Calculated properties

* Eu2Os2I (P63/mmc): r2SCAN+rVV10 cell volume per atom 27.5 Å3/atom
* MoS2 (C2/m): r2SCAN+rVV10 net magnetic moment μ 0.00 μB/atom
* Rb3Ni2Br7 (I4/mmm): r2SCAN density ρ 4.32 g cm⁻³, energy relative to the most stable decomposition products 38 meV per atom, cohesive energy Ec 3.06 eV atom⁻¹
* Cs4TlMnS4 (I222): PBE density ρ 4.07 g cm⁻³, energy relative to the most stable decomposition products 34 meV per atom, cohesive energy Ec 2.98 eV atom⁻¹